Relaxed structures from a DFT study of an adlayer of RhCp on Rh(100)

They can include metastable forms and reference structures, such as a clean host or a free molecule. Learned potentials proposed many of the starting structures, and made any amorphous part.

A slab (C10H10Rh127), relaxed in rev-vdW-DF2 with the first 75 atoms held:
147
Lattice="13.4753 0 0 0 13.4753 0 0 0 27.5" pbc="T T F"
Rh 0 0 6
Rh 2.695 0 6
Rh 5.39 0 6
Rh 8.085 0 6
Rh 10.78 0 6
Rh 0 2.695 6
Rh 2.695 2.695 6
Rh 5.39 2.695 6
Rh 8.085 2.695 6
Rh 10.78 2.695 6
Rh 0 5.39 6
Rh 2.695 5.39 6
Rh 5.39 5.39 6
Rh 8.085 5.39 6
Rh 10.78 5.39 6
Rh 0 8.085 6
Rh 2.695 8.085 6
Rh 5.39 8.085 6
Rh 8.085 8.085 6
Rh 10.78 8.085 6
Rh 0 10.78 6
Rh 2.695 10.78 6
Rh 5.39 10.78 6
Rh 8.085 10.78 6
Rh 10.78 10.78 6
Rh 1.348 1.348 7.906
Rh 4.043 1.348 7.906
Rh 6.738 1.348 7.906
Rh 9.433 1.348 7.906
Rh 12.128 1.348 7.906
Rh 1.348 4.043 7.906
Rh 4.043 4.043 7.906
Rh 6.738 4.043 7.906
Rh 9.433 4.043 7.906
Rh 12.128 4.043 7.906
Rh 1.348 6.738 7.906
Rh 4.043 6.738 7.906
Rh 6.738 6.738 7.906
Rh 9.433 6.738 7.906
Rh 12.128 6.738 7.906
Rh 1.348 9.433 7.906
Rh 4.043 9.433 7.906
Rh 6.738 9.433 7.906
Rh 9.433 9.433 7.906
Rh 12.128 9.433 7.906
Rh 1.348 12.128 7.906
Rh 4.043 12.128 7.906
Rh 6.738 12.128 7.906
Rh 9.433 12.128 7.906
Rh 12.128 12.128 7.906
Rh 0 0 9.811
Rh 2.695 0 9.811
Rh 5.39 0 9.811
Rh 8.085 0 9.811
Rh 10.78 0 9.811
Rh 0 2.695 9.811
Rh 2.695 2.695 9.811
Rh 5.39 2.695 9.811
Rh 8.085 2.695 9.811
Rh 10.78 2.695 9.811
Rh 0 5.39 9.811
Rh 2.695 5.39 9.811
Rh 5.39 5.39 9.811
Rh 8.085 5.39 9.811
Rh 10.78 5.39 9.811
Rh 0 8.085 9.811
Rh 2.695 8.085 9.811
Rh 5.39 8.085 9.811
Rh 8.085 8.085 9.811
Rh 10.78 8.085 9.811
Rh 0 10.78 9.811
Rh 2.695 10.78 9.811
Rh 5.39 10.78 9.811
Rh 8.085 10.78 9.811
Rh 10.78 10.78 9.811
Rh 1.349 1.347 11.724
Rh 4.045 1.348 11.728
Rh 12.133 1.349 11.727
Rh 6.742 1.352 11.749
Rh 9.44 1.355 11.748
Rh 1.347 4.045 11.729
Rh 4.044 4.037 11.733
Rh 6.731 4.04 11.723
Rh 12.122 4.04 11.722
Rh 1.348 6.736 11.734
Rh 4.039 6.739 11.727
Rh 6.746 6.735 11.732
Rh 9.434 6.729 11.738
Rh 12.127 6.739 11.723
Rh 1.347 9.432 11.732
Rh 4.042 9.431 11.728
Rh 6.739 9.434 11.722
Rh 9.434 9.431 11.732
Rh 12.129 9.431 11.726
Rh 1.347 12.125 11.727
Rh 4.041 12.124 11.722
Rh 6.739 12.134 11.729
Rh 9.426 12.141 11.735
Rh 12.13 12.127 11.722
Rh 9.416 4.038 11.76
Rh 5.388 5.405 13.544
Rh 13.465 5.388 13.549
Rh 8.082 10.771 13.547
Rh 10.785 10.781 13.548
Rh 5.366 13.45 13.539
Rh 10.809 13.473 13.545
Rh 0.005 -0.001 13.555
Rh 2.691 0 13.553
Rh 0.008 2.692 13.554
Rh 2.681 2.695 13.553
Rh 5.337 2.706 13.589
Rh 10.829 2.694 13.582
Rh 2.695 5.389 13.559
Rh 8.033 5.442 13.63
Rh 0 8.088 13.552
Rh 2.697 8.083 13.557
Rh 5.391 8.095 13.553
Rh 8.07 8.109 13.578
Rh 10.799 8.091 13.562
Rh 2.696 10.78 13.555
Rh 5.393 10.776 13.556
Rh 13.471 10.781 13.557
Rh 8.099 13.42 13.62
Rh 8.034 2.687 13.668
Rh 10.808 5.38 13.658
Rh 9.434 4.03 15.368
Rh 9.463 6.751 15.423
H 7.76 0.357 15.545
C 8.05 1.449 15.46
H 5.932 2.195 15.633
C 7.006 2.475 15.568
C 9.18 1.93 16.29
H 10.518 9.388 16.311
H 10.069 1.331 16.483
C 7.539 3.518 16.468
C 10.069 8.479 16.706
H 7.867 8.948 16.653
H 6.927 4.342 16.831
C 8.665 8.248 16.89
C 8.737 3.031 17.09
H 11.853 7.173 17.112
C 10.775 7.311 17.135
C 8.501 6.936 17.428
C 9.808 6.356 17.586
H 7.552 6.475 17.688
H 9.182 3.372 18.025
H 10.038 5.392 18.029

A slab (C15H15Rh128), relaxed in rev-vdW-DF2 with the first 75 atoms held:
158
Lattice="13.4753 0 0 0 13.4753 0 0 0 27.5" pbc="T T F"
Rh 0 0 6
Rh 2.695 0 6
Rh 5.39 0 6
Rh 8.085 0 6
Rh 10.78 0 6
Rh 0 2.695 6
Rh 2.695 2.695 6
Rh 5.39 2.695 6
Rh 8.085 2.695 6
Rh 10.78 2.695 6
Rh 0 5.39 6
Rh 2.695 5.39 6
Rh 5.39 5.39 6
Rh 8.085 5.39 6
Rh 10.78 5.39 6
Rh 0 8.085 6
Rh 2.695 8.085 6
Rh 5.39 8.085 6
Rh 8.085 8.085 6
Rh 10.78 8.085 6
Rh 0 10.78 6
Rh 2.695 10.78 6
Rh 5.39 10.78 6
Rh 8.085 10.78 6
Rh 10.78 10.78 6
Rh 1.348 1.348 7.906
Rh 4.043 1.348 7.906
Rh 6.738 1.348 7.906
Rh 9.433 1.348 7.906
Rh 12.128 1.348 7.906
Rh 1.348 4.043 7.906
Rh 4.043 4.043 7.906
Rh 6.738 4.043 7.906
Rh 9.433 4.043 7.906
Rh 12.128 4.043 7.906
Rh 1.348 6.738 7.906
Rh 4.043 6.738 7.906
Rh 6.738 6.738 7.906
Rh 9.433 6.738 7.906
Rh 12.128 6.738 7.906
Rh 1.348 9.433 7.906
Rh 4.043 9.433 7.906
Rh 6.738 9.433 7.906
Rh 9.433 9.433 7.906
Rh 12.128 9.433 7.906
Rh 1.348 12.128 7.906
Rh 4.043 12.128 7.906
Rh 6.738 12.128 7.906
Rh 9.433 12.128 7.906
Rh 12.128 12.128 7.906
Rh 0 0 9.811
Rh 2.695 0 9.811
Rh 5.39 0 9.811
Rh 8.085 0 9.811
Rh 10.78 0 9.811
Rh 0 2.695 9.811
Rh 2.695 2.695 9.811
Rh 5.39 2.695 9.811
Rh 8.085 2.695 9.811
Rh 10.78 2.695 9.811
Rh 0 5.39 9.811
Rh 2.695 5.39 9.811
Rh 5.39 5.39 9.811
Rh 8.085 5.39 9.811
Rh 10.78 5.39 9.811
Rh 0 8.085 9.811
Rh 2.695 8.085 9.811
Rh 5.39 8.085 9.811
Rh 8.085 8.085 9.811
Rh 10.78 8.085 9.811
Rh 0 10.78 9.811
Rh 2.695 10.78 9.811
Rh 5.39 10.78 9.811
Rh 8.085 10.78 9.811
Rh 10.78 10.78 9.811
Rh 1.337 1.339 11.739
Rh 4.04 1.347 11.732
Rh 6.736 1.349 11.724
Rh 9.442 1.344 11.731
Rh 12.131 1.341 11.728
Rh 1.344 4.039 11.735
Rh 4.039 4.04 11.734
Rh 6.734 4.042 11.726
Rh 9.432 4.045 11.719
Rh 12.132 4.041 11.732
Rh 1.348 6.735 11.725
Rh 4.041 6.734 11.727
Rh 6.734 6.735 11.721
Rh 9.43 6.745 11.725
Rh 12.12 6.752 11.734
Rh 1.345 9.442 11.732
Rh 4.045 9.431 11.719
Rh 6.744 9.431 11.726
Rh 12.13 9.434 11.729
Rh 1.341 12.129 11.725
Rh 4.041 12.13 11.73
Rh 6.749 12.121 11.734
Rh 9.433 12.129 11.727
Rh 9.438 9.438 11.752
Rh 12.125 12.124 11.767
Rh 5.393 0.003 13.55
Rh 8.088 0.018 13.545
Rh 8.08 2.703 13.548
Rh 10.775 5.388 13.538
Rh 0.02 8.086 13.543
Rh 2.704 8.08 13.549
Rh 8.058 8.058 13.538
Rh 5.384 10.775 13.542
Rh 2.698 0.007 13.569
Rh 10.763 0.048 13.623
Rh 0.004 2.693 13.581
Rh 2.697 2.697 13.554
Rh 5.39 2.691 13.559
Rh 10.754 2.726 13.555
Rh 0.002 5.392 13.553
Rh 2.69 5.391 13.559
Rh 5.389 5.39 13.556
Rh 8.086 5.384 13.554
Rh 10.796 8.034 13.619
Rh 5.384 8.086 13.554
Rh 0.06 10.762 13.622
Rh 2.725 10.756 13.56
Rh 8.036 10.796 13.606
Rh 0.034 0.03 13.721
Rh 10.759 10.775 13.658
C 10.664 9.554 15.449
Rh 12.137 12.114 15.411
Rh 12.049 1.396 15.466
H 10.344 8.471 15.53
C 9.64 10.607 15.509
Rh 1.417 12.084 15.465
H 8.555 10.336 15.576
H 10.518 3.875 16.138
H 4.245 12.593 16.205
C 11.767 10.013 16.319
C 10.167 11.644 16.424
H 13.204 3.941 16.495
H 12.633 9.389 16.534
H 3.342 10.058 16.513
C 11.122 3.091 16.593
C 3.295 12.306 16.652
C 12.542 3.131 16.796
C 2.818 10.962 16.815
H 9.563 12.485 16.762
H 9.594 1.532 17.113
C 10.632 1.855 17.123
C 11.327 11.129 17.098
H 2.397 0.809 17.193
C 2.313 13.2 17.184
C 1.537 11.027 17.436
C 12.928 1.931 17.463
C 11.749 1.138 17.663
H 0.92 10.175 17.709
C 1.222 12.411 17.665
H 0.46 1.681 17.778
H 11.738 11.455 18.055
H 11.693 0.191 18.189
H 0.332 12.784 18.162

A slab (C15H15Rh128), relaxed in rev-vdW-DF2 with the first 75 atoms held:
158
Lattice="13.4753 0 0 0 13.4753 0 0 0 27.5" pbc="T T F"
Rh 0 0 6
Rh 2.695 0 6
Rh 5.39 0 6
Rh 8.085 0 6
Rh 10.78 0 6
Rh 0 2.695 6
Rh 2.695 2.695 6
Rh 5.39 2.695 6
Rh 8.085 2.695 6
Rh 10.78 2.695 6
Rh 0 5.39 6
Rh 2.695 5.39 6
Rh 5.39 5.39 6
Rh 8.085 5.39 6
Rh 10.78 5.39 6
Rh 0 8.085 6
Rh 2.695 8.085 6
Rh 5.39 8.085 6
Rh 8.085 8.085 6
Rh 10.78 8.085 6
Rh 0 10.78 6
Rh 2.695 10.78 6
Rh 5.39 10.78 6
Rh 8.085 10.78 6
Rh 10.78 10.78 6
Rh 1.348 1.348 7.906
Rh 4.043 1.348 7.906
Rh 6.738 1.348 7.906
Rh 9.433 1.348 7.906
Rh 12.128 1.348 7.906
Rh 1.348 4.043 7.906
Rh 4.043 4.043 7.906
Rh 6.738 4.043 7.906
Rh 9.433 4.043 7.906
Rh 12.128 4.043 7.906
Rh 1.348 6.738 7.906
Rh 4.043 6.738 7.906
Rh 6.738 6.738 7.906
Rh 9.433 6.738 7.906
Rh 12.128 6.738 7.906
Rh 1.348 9.433 7.906
Rh 4.043 9.433 7.906
Rh 6.738 9.433 7.906
Rh 9.433 9.433 7.906
Rh 12.128 9.433 7.906
Rh 1.348 12.128 7.906
Rh 4.043 12.128 7.906
Rh 6.738 12.128 7.906
Rh 9.433 12.128 7.906
Rh 12.128 12.128 7.906
Rh 0 0 9.811
Rh 2.695 0 9.811
Rh 5.39 0 9.811
Rh 8.085 0 9.811
Rh 10.78 0 9.811
Rh 0 2.695 9.811
Rh 2.695 2.695 9.811
Rh 5.39 2.695 9.811
Rh 8.085 2.695 9.811
Rh 10.78 2.695 9.811
Rh 0 5.39 9.811
Rh 2.695 5.39 9.811
Rh 5.39 5.39 9.811
Rh 8.085 5.39 9.811
Rh 10.78 5.39 9.811
Rh 0 8.085 9.811
Rh 2.695 8.085 9.811
Rh 5.39 8.085 9.811
Rh 8.085 8.085 9.811
Rh 10.78 8.085 9.811
Rh 0 10.78 9.811
Rh 2.695 10.78 9.811
Rh 5.39 10.78 9.811
Rh 8.085 10.78 9.811
Rh 10.78 10.78 9.811
Rh 4.049 1.349 11.725
Rh 6.736 1.349 11.721
Rh 9.428 1.347 11.714
Rh 1.342 1.368 11.725
Rh 12.122 1.354 11.726
Rh 1.347 4.047 11.712
Rh 6.742 4.044 11.719
Rh 9.435 4.046 11.725
Rh 12.125 4.05 11.738
Rh 4.05 4.053 11.721
Rh 1.343 6.724 11.744
Rh 4.04 6.74 11.718
Rh 6.738 6.739 11.728
Rh 9.439 6.732 11.73
Rh 12.128 6.747 11.73
Rh 4.036 9.442 11.742
Rh 6.739 9.435 11.726
Rh 9.432 9.437 11.722
Rh 12.14 9.447 11.745
Rh 1.348 12.105 11.737
Rh 6.735 12.127 11.726
Rh 9.432 12.126 11.721
Rh 12.137 12.113 11.749
Rh 1.347 9.451 11.764
Rh 4.032 12.111 11.755
Rh 5.405 0.008 13.55
Rh 10.761 0.004 13.546
Rh 2.713 2.721 13.529
Rh 5.398 2.697 13.548
Rh 10.752 2.672 13.534
Rh 8.074 5.388 13.546
Rh 8.087 8.091 13.548
Rh 10.773 8.104 13.538
Rh 0.012 0.017 13.557
Rh 2.683 0.022 13.56
Rh 8.085 0.002 13.553
Rh 0.011 2.674 13.578
Rh 8.08 2.697 13.553
Rh 2.762 5.347 13.613
Rh 5.415 5.374 13.576
Rh 10.72 5.403 13.611
Rh 2.752 8.048 13.614
Rh 5.398 8.097 13.559
Rh 13.422 8.086 13.581
Rh 5.414 10.784 13.556
Rh 8.087 10.779 13.56
Rh 10.758 10.79 13.559
Rh 13.439 5.356 13.657
Rh 2.754 10.845 13.777
Rh 13.406 10.867 13.78
Rh 1.338 9.292 15.305
Rh 1.344 6.692 15.374
C 13.287 4.232 15.531
C 12.277 5.296 15.491
Rh 4.092 6.747 15.454
H 12.975 3.16 15.565
H 11.185 5.03 15.561
C 0.604 13.252 15.556
C 2.088 13.258 15.557
C 0.165 11.862 15.797
C 2.538 11.873 15.796
H 0.061 0.599 16.042
H 2.627 0.617 16.028
C 1.355 11.094 16.213
H 6.806 7.537 16.319
H 3.515 11.701 16.254
H 12.669 11.682 16.265
C 0.88 4.702 16.426
C 12.79 6.376 16.367
H 12.199 7.252 16.629
H 1.719 4.074 16.719
H 6.085 4.96 16.741
C 5.855 7.2 16.728
C 5.476 5.835 16.954
C 0.439 5.886 17.108
C 4.771 8.041 17.139
H 4.755 9.127 17.082
H 1.357 10.562 17.197
C 4.155 5.832 17.495
C 3.719 7.198 17.616
H 3.59 4.95 17.783
H 0.824 6.283 18.048
H 2.777 7.539 18.035

A slab (C15H15Rh128), relaxed in rev-vdW-DF2 with the first 75 atoms held:
158
Lattice="13.4753 0 0 0 13.4753 0 0 0 27.5" pbc="T T F"
Rh 0 0 6
Rh 2.695 0 6
Rh 5.39 0 6
Rh 8.085 0 6
Rh 10.78 0 6
Rh 0 2.695 6
Rh 2.695 2.695 6
Rh 5.39 2.695 6
Rh 8.085 2.695 6
Rh 10.78 2.695 6
Rh 0 5.39 6
Rh 2.695 5.39 6
Rh 5.39 5.39 6
Rh 8.085 5.39 6
Rh 10.78 5.39 6
Rh 0 8.085 6
Rh 2.695 8.085 6
Rh 5.39 8.085 6
Rh 8.085 8.085 6
Rh 10.78 8.085 6
Rh 0 10.78 6
Rh 2.695 10.78 6
Rh 5.39 10.78 6
Rh 8.085 10.78 6
Rh 10.78 10.78 6
Rh 1.348 1.348 7.906
Rh 4.043 1.348 7.906
Rh 6.738 1.348 7.906
Rh 9.433 1.348 7.906
Rh 12.128 1.348 7.906
Rh 1.348 4.043 7.906
Rh 4.043 4.043 7.906
Rh 6.738 4.043 7.906
Rh 9.433 4.043 7.906
Rh 12.128 4.043 7.906
Rh 1.348 6.738 7.906
Rh 4.043 6.738 7.906
Rh 6.738 6.738 7.906
Rh 9.433 6.738 7.906
Rh 12.128 6.738 7.906
Rh 1.348 9.433 7.906
Rh 4.043 9.433 7.906
Rh 6.738 9.433 7.906
Rh 9.433 9.433 7.906
Rh 12.128 9.433 7.906
Rh 1.348 12.128 7.906
Rh 4.043 12.128 7.906
Rh 6.738 12.128 7.906
Rh 9.433 12.128 7.906
Rh 12.128 12.128 7.906
Rh 0 0 9.811
Rh 2.695 0 9.811
Rh 5.39 0 9.811
Rh 8.085 0 9.811
Rh 10.78 0 9.811
Rh 0 2.695 9.811
Rh 2.695 2.695 9.811
Rh 5.39 2.695 9.811
Rh 8.085 2.695 9.811
Rh 10.78 2.695 9.811
Rh 0 5.39 9.811
Rh 2.695 5.39 9.811
Rh 5.39 5.39 9.811
Rh 8.085 5.39 9.811
Rh 10.78 5.39 9.811
Rh 0 8.085 9.811
Rh 2.695 8.085 9.811
Rh 5.39 8.085 9.811
Rh 8.085 8.085 9.811
Rh 10.78 8.085 9.811
Rh 0 10.78 9.811
Rh 2.695 10.78 9.811
Rh 5.39 10.78 9.811
Rh 8.085 10.78 9.811
Rh 10.78 10.78 9.811
Rh 6.743 1.348 11.743
Rh 9.433 1.342 11.724
Rh 1.339 1.353 11.734
Rh 4.04 1.355 11.729
Rh 12.135 1.358 11.729
Rh 1.351 4.044 11.744
Rh 4.051 4.036 11.739
Rh 6.744 4.042 11.724
Rh 12.142 4.043 11.727
Rh 1.337 6.73 11.743
Rh 4.033 6.73 11.728
Rh 6.746 6.741 11.726
Rh 9.427 6.736 11.714
Rh 12.131 6.733 11.726
Rh 1.346 9.433 11.726
Rh 4.045 9.431 11.72
Rh 6.738 9.435 11.719
Rh 9.434 9.432 11.731
Rh 12.128 9.434 11.726
Rh 1.346 12.123 11.72
Rh 4.043 12.124 11.714
Rh 6.74 12.133 11.726
Rh 9.426 12.135 11.732
Rh 12.13 12.126 11.72
Rh 9.428 4.037 11.759
Rh 10.803 0 13.538
Rh 5.413 5.407 13.539
Rh 0 8.097 13.547
Rh 2.7 8.107 13.548
Rh 5.391 8.095 13.549
Rh 8.081 10.771 13.545
Rh 10.785 10.783 13.547
Rh 2.695 13.449 13.544
Rh 5.368 13.449 13.536
Rh 0.005 13.463 13.547
Rh 2.751 2.638 13.589
Rh 5.369 2.708 13.592
Rh 10.82 2.669 13.587
Rh 2.763 5.445 13.598
Rh 10.784 5.425 13.644
Rh 8.057 5.45 13.621
Rh 8.071 8.107 13.572
Rh 10.792 8.086 13.557
Rh 2.697 10.779 13.55
Rh 5.392 10.775 13.553
Rh 13.473 10.781 13.558
Rh 8.1 13.42 13.61
Rh 0.054 2.66 13.684
Rh 8.065 2.669 13.66
Rh 0.034 5.414 13.689
C 1.253 3.282 15.358
Rh 9.435 4.039 15.397
Rh 12.05 4.036 15.422
C 1.245 4.789 15.367
C 8.009 1.504 15.497
C 6.963 2.53 15.526
H 2.275 2.772 15.476
H 2.26 5.31 15.485
Rh 9.434 6.785 15.454
H 7.728 0.416 15.57
H 5.884 2.238 15.581
H 9.875 9.59 16.269
C 9.095 2.005 16.375
C 0.284 2.87 16.395
C 7.458 3.603 16.411
C 0.277 5.173 16.415
H 9.968 1.406 16.632
H 0.154 1.834 16.705
H 6.838 4.45 16.697
H 0.148 6.203 16.747
C 9.69 8.608 16.701
H 7.443 8.529 16.813
H 11.764 7.793 16.974
C 8.402 8.049 16.992
C 8.62 3.134 17.118
C 13.314 4.013 17.131
C 10.691 7.656 17.082
C 8.607 6.748 17.538
C 10.024 6.503 17.597
H 7.826 6.072 17.876
H 10.505 5.609 17.984
H 9.021 3.516 18.057
H 12.815 4 18.1

A slab (C15H15Rh128), relaxed in rev-vdW-DF2 with the first 75 atoms held:
158
Lattice="13.4753 0 0 0 13.4753 0 0 0 27.5" pbc="T T F"
Rh 0 0 6
Rh 2.695 0 6
Rh 5.39 0 6
Rh 8.085 0 6
Rh 10.78 0 6
Rh 0 2.695 6
Rh 2.695 2.695 6
Rh 5.39 2.695 6
Rh 8.085 2.695 6
Rh 10.78 2.695 6
Rh 0 5.39 6
Rh 2.695 5.39 6
Rh 5.39 5.39 6
Rh 8.085 5.39 6
Rh 10.78 5.39 6
Rh 0 8.085 6
Rh 2.695 8.085 6
Rh 5.39 8.085 6
Rh 8.085 8.085 6
Rh 10.78 8.085 6
Rh 0 10.78 6
Rh 2.695 10.78 6
Rh 5.39 10.78 6
Rh 8.085 10.78 6
Rh 10.78 10.78 6
Rh 1.348 1.348 7.906
Rh 4.043 1.348 7.906
Rh 6.738 1.348 7.906
Rh 9.433 1.348 7.906
Rh 12.128 1.348 7.906
Rh 1.348 4.043 7.906
Rh 4.043 4.043 7.906
Rh 6.738 4.043 7.906
Rh 9.433 4.043 7.906
Rh 12.128 4.043 7.906
Rh 1.348 6.738 7.906
Rh 4.043 6.738 7.906
Rh 6.738 6.738 7.906
Rh 9.433 6.738 7.906
Rh 12.128 6.738 7.906
Rh 1.348 9.433 7.906
Rh 4.043 9.433 7.906
Rh 6.738 9.433 7.906
Rh 9.433 9.433 7.906
Rh 12.128 9.433 7.906
Rh 1.348 12.128 7.906
Rh 4.043 12.128 7.906
Rh 6.738 12.128 7.906
Rh 9.433 12.128 7.906
Rh 12.128 12.128 7.906
Rh 0 0 9.811
Rh 2.695 0 9.811
Rh 5.39 0 9.811
Rh 8.085 0 9.811
Rh 10.78 0 9.811
Rh 0 2.695 9.811
Rh 2.695 2.695 9.811
Rh 5.39 2.695 9.811
Rh 8.085 2.695 9.811
Rh 10.78 2.695 9.811
Rh 0 5.39 9.811
Rh 2.695 5.39 9.811
Rh 5.39 5.39 9.811
Rh 8.085 5.39 9.811
Rh 10.78 5.39 9.811
Rh 0 8.085 9.811
Rh 2.695 8.085 9.811
Rh 5.39 8.085 9.811
Rh 8.085 8.085 9.811
Rh 10.78 8.085 9.811
Rh 0 10.78 9.811
Rh 2.695 10.78 9.811
Rh 5.39 10.78 9.811
Rh 8.085 10.78 9.811
Rh 10.78 10.78 9.811
Rh 4.049 1.349 11.725
Rh 6.736 1.349 11.721
Rh 9.428 1.347 11.714
Rh 1.341 1.368 11.725
Rh 12.123 1.354 11.726
Rh 1.347 4.047 11.712
Rh 6.742 4.044 11.719
Rh 9.435 4.046 11.725
Rh 12.125 4.05 11.738
Rh 4.05 4.053 11.72
Rh 1.343 6.724 11.744
Rh 4.04 6.74 11.718
Rh 6.738 6.739 11.728
Rh 9.439 6.732 11.73
Rh 12.127 6.748 11.73
Rh 4.036 9.442 11.742
Rh 6.739 9.435 11.726
Rh 9.432 9.437 11.722
Rh 12.14 9.447 11.745
Rh 1.348 12.105 11.737
Rh 6.735 12.127 11.726
Rh 9.432 12.126 11.721
Rh 12.137 12.113 11.749
Rh 1.347 9.451 11.764
Rh 4.032 12.111 11.755
Rh 5.405 0.008 13.55
Rh 10.761 0.004 13.546
Rh 2.713 2.721 13.529
Rh 5.398 2.697 13.548
Rh 10.752 2.672 13.534
Rh 8.074 5.388 13.546
Rh 8.087 8.091 13.548
Rh 10.773 8.104 13.538
Rh 0.012 0.017 13.557
Rh 2.683 0.021 13.56
Rh 8.085 0.002 13.553
Rh 0.011 2.674 13.579
Rh 8.08 2.697 13.553
Rh 2.762 5.347 13.612
Rh 5.415 5.374 13.576
Rh 10.72 5.403 13.611
Rh 2.752 8.048 13.614
Rh 5.398 8.096 13.56
Rh 13.422 8.086 13.58
Rh 5.414 10.784 13.556
Rh 8.087 10.779 13.56
Rh 10.758 10.79 13.559
Rh 13.439 5.356 13.655
Rh 2.754 10.845 13.777
Rh 13.406 10.867 13.781
Rh 1.338 9.292 15.305
Rh 1.343 6.692 15.373
C 13.288 4.229 15.527
C 12.277 5.293 15.489
Rh 4.091 6.746 15.454
H 12.973 3.157 15.564
H 11.185 5.026 15.559
C 0.605 13.252 15.555
C 2.089 13.256 15.557
C 0.164 11.863 15.797
C 2.537 11.871 15.795
H 0.064 0.6 16.043
H 2.63 0.614 16.028
C 1.354 11.093 16.213
H 6.806 7.519 16.32
H 3.514 11.697 16.255
H 12.668 11.684 16.265
C 0.88 4.699 16.422
C 12.79 6.372 16.367
H 12.199 7.248 16.629
H 1.72 4.071 16.714
H 6.069 4.948 16.749
C 5.854 7.19 16.73
C 5.465 5.828 16.959
C 0.439 5.882 17.106
C 4.775 8.039 17.137
H 4.765 9.125 17.078
H 1.356 10.563 17.198
C 4.144 5.835 17.498
C 3.716 7.204 17.614
H 3.573 4.958 17.788
H 0.827 6.279 18.044
H 2.774 7.553 18.027

A slab (C20H20Rh129), relaxed in rev-vdW-DF2 with the first 75 atoms held:
169
Lattice="13.4753 0 0 0 13.4753 0 0 0 27.5" pbc="T T F"
Rh 0 0 6
Rh 2.695 0 6
Rh 5.39 0 6
Rh 8.085 0 6
Rh 10.78 0 6
Rh 0 2.695 6
Rh 2.695 2.695 6
Rh 5.39 2.695 6
Rh 8.085 2.695 6
Rh 10.78 2.695 6
Rh 0 5.39 6
Rh 2.695 5.39 6
Rh 5.39 5.39 6
Rh 8.085 5.39 6
Rh 10.78 5.39 6
Rh 0 8.085 6
Rh 2.695 8.085 6
Rh 5.39 8.085 6
Rh 8.085 8.085 6
Rh 10.78 8.085 6
Rh 0 10.78 6
Rh 2.695 10.78 6
Rh 5.39 10.78 6
Rh 8.085 10.78 6
Rh 10.78 10.78 6
Rh 1.348 1.348 7.906
Rh 4.043 1.348 7.906
Rh 6.738 1.348 7.906
Rh 9.433 1.348 7.906
Rh 12.128 1.348 7.906
Rh 1.348 4.043 7.906
Rh 4.043 4.043 7.906
Rh 6.738 4.043 7.906
Rh 9.433 4.043 7.906
Rh 12.128 4.043 7.906
Rh 1.348 6.738 7.906
Rh 4.043 6.738 7.906
Rh 6.738 6.738 7.906
Rh 9.433 6.738 7.906
Rh 12.128 6.738 7.906
Rh 1.348 9.433 7.906
Rh 4.043 9.433 7.906
Rh 6.738 9.433 7.906
Rh 9.433 9.433 7.906
Rh 12.128 9.433 7.906
Rh 1.348 12.128 7.906
Rh 4.043 12.128 7.906
Rh 6.738 12.128 7.906
Rh 9.433 12.128 7.906
Rh 12.128 12.128 7.906
Rh 0 0 9.811
Rh 2.695 0 9.811
Rh 5.39 0 9.811
Rh 8.085 0 9.811
Rh 10.78 0 9.811
Rh 0 2.695 9.811
Rh 2.695 2.695 9.811
Rh 5.39 2.695 9.811
Rh 8.085 2.695 9.811
Rh 10.78 2.695 9.811
Rh 0 5.39 9.811
Rh 2.695 5.39 9.811
Rh 5.39 5.39 9.811
Rh 8.085 5.39 9.811
Rh 10.78 5.39 9.811
Rh 0 8.085 9.811
Rh 2.695 8.085 9.811
Rh 5.39 8.085 9.811
Rh 8.085 8.085 9.811
Rh 10.78 8.085 9.811
Rh 0 10.78 9.811
Rh 2.695 10.78 9.811
Rh 5.39 10.78 9.811
Rh 8.085 10.78 9.811
Rh 10.78 10.78 9.811
Rh 1.339 1.337 11.74
Rh 4.039 1.343 11.735
Rh 6.735 1.349 11.728
Rh 9.442 1.344 11.731
Rh 12.13 1.34 11.726
Rh 1.346 4.04 11.731
Rh 4.035 4.034 11.719
Rh 6.735 4.048 11.733
Rh 9.437 4.04 11.707
Rh 12.131 4.041 11.73
Rh 1.349 6.736 11.727
Rh 4.048 6.735 11.732
Rh 6.733 6.733 11.729
Rh 9.425 6.744 11.732
Rh 12.122 6.747 11.735
Rh 1.343 9.441 11.73
Rh 4.039 9.437 11.707
Rh 6.746 9.424 11.731
Rh 9.447 9.446 11.736
Rh 12.13 9.433 11.728
Rh 1.341 12.131 11.728
Rh 4.041 12.133 11.731
Rh 6.75 12.122 11.735
Rh 9.434 12.132 11.73
Rh 12.123 12.124 11.768
Rh 8.086 0.02 13.544
Rh 8.087 2.709 13.544
Rh 10.769 5.38 13.537
Rh 0.018 8.088 13.546
Rh 2.708 8.085 13.543
Rh 5.384 10.769 13.533
Rh 2.694 0.002 13.582
Rh 5.392 0.002 13.554
Rh 10.762 0.059 13.623
Rh 0.008 2.7 13.567
Rh 2.7 2.699 13.555
Rh 5.386 2.697 13.554
Rh 10.754 2.727 13.56
Rh 0.002 5.393 13.551
Rh 2.697 5.384 13.553
Rh 5.376 5.376 13.591
Rh 8.096 5.376 13.594
Rh 10.791 8.04 13.596
Rh 5.375 8.097 13.594
Rh 8.069 8.068 13.568
Rh 0.047 10.762 13.623
Rh 2.728 10.751 13.554
Rh 8.039 10.792 13.608
Rh 0.031 0.032 13.721
Rh 10.771 10.757 13.666
Rh 6.734 6.735 15.335
Rh 12.116 12.137 15.414
Rh 12.089 1.42 15.462
C 10.612 9.641 15.52
H 8.477 10.353 15.532
C 9.561 10.665 15.465
Rh 1.396 12.043 15.467
H 10.344 8.555 15.576
H 3.847 10.465 16.119
H 12.705 4.226 16.206
C 10.023 11.767 16.335
C 11.654 10.166 16.43
H 10.131 3.43 16.454
H 3.967 13.146 16.488
C 3.078 11.08 16.587
H 9.402 12.634 16.553
C 12.369 3.291 16.652
C 11.004 2.87 16.784
H 12.498 9.562 16.76
C 3.147 12.5 16.793
H 7.638 4.581 17.137
H 4.987 5.112 17.096
H 1.488 9.583 17.106
C 1.835 10.614 17.121
C 11.143 11.325 17.107
H 0.819 2.312 17.234
C 13.209 2.273 17.204
C 7.188 5.569 17.173
C 5.784 5.849 17.157
C 7.89 6.819 17.219
H 8.97 6.943 17.242
C 5.615 7.269 17.19
H 4.665 7.797 17.168
C 6.915 7.872 17.229
H 7.122 8.938 17.263
C 11.001 1.587 17.41
C 1.958 12.907 17.468
H 10.117 1.007 17.661
C 12.365 1.217 17.67
C 1.143 11.743 17.667
H 1.728 0.443 17.788
H 11.475 11.735 18.063
H 12.693 0.314 18.175
H 0.197 11.706 18.198
